First-principles data

| formula | space group | method | remark | formation energy [eV per atom] |
|---|---|---|---|---|
| CuZn2Al | I-4m2, no. 119 | r²SCAN | - | 0.0 |
| Be2MgCdSe4 | I-4 | r²SCAN | - | -1.0 |
| BaC2N2S2 | C2/c, no. 15 | PET-OMAD-S (machine-learned potential) | - | -0.5 |
| CdSb2 | P43212, no. 96 | DFT-LDA | - | 0.1 |
| NaAgSeTe2 | C2/c, no. 15 | r²SCAN | - | -0.3 |
| NbAu | P4/mmm, no. 123 | RPA@r2SCAN | - | -0.1 |
| RbNbS3 | Cmc21, no. 36 | DFT-LDA | doubtful: it includes the strain energy of another functional's geometry | -1.2 |
| Ti2W2CN | Imm2 | r²SCAN | - | -0.6 |
| V4InSnC2 | P-6m2 | HSE | - | -0.4 |
| InGa4P2As3 | R3m, no. 160 | LAK | doubtful: it includes the strain energy of another functional's geometry | -0.5 |
| NaAcPb2Se2S2 | Imm2, no. 44 | GGA-PBEsol | - | -1.2 |
| Ca2IrRhN2 | Pmmm, no. 47 | PET-OMat-S (machine-learned potential) | - | -0.7 |